Calculations on Fe3PdO [Pm-3m] with MS-PBEl yield a density of states within about 0.2 eV of the Fermi level of 0.746 states/eV per atom, a spin polarisation near the Fermi level of -71.35 % and a largest spin moment on one atom of 2.764 μB.

With optB86b-vdW+U, we obtain for Eu<sub>2</sub>Pd<sub>4</sub>AsP<sub>3</sub> [Amm2, no. 38] a net moment of 1.39 μB/atom.

Calculations on SrScPd<sub>2</sub>Al [I-4m2, no. 119] with DFT-HSE06 yield a volume of 21.9 Å³/atom.

With DFT-PBEsol, we obtain for Cs<sub>2</sub>K<sub>2</sub>ZnAs<sub>2</sub> [R-3m, no. 166] (remark: doubtful) a mean electronic relative permittivity of 5.362 and a long-wavelength refractive index (mean over directions) of 2.316.

Calculations on Zr3Ga [P63/mmc] with PET-OMat-S (machine-learned potential) yield a shear modulus (Hill average) of 46.12 GPa, a Young's modulus (Hill average) of 119.6 GPa, an elastic constant C11 of 151.2 GPa, an elastic constant C12 of 77.16 GPa, an elastic constant C13 of 66.22 GPa and an elastic constant C33 of 161.6 GPa.

With MACE-MPA-0 (machine-learned potential), we obtain for KHI<sub>2</sub> [I4/mcm, no. 140] a volume of 35.7 Å³/atom.

With SOGGA, we obtain for In5GaAs2Sb4 [C2] an energy of formation of -0.06 eV/atom.

Calculations on Be<sub>4</sub>SeTe<sub>3</sub> [P-4m2, no. 115] with TASK yield a mean electron mass of 0.36 m_e.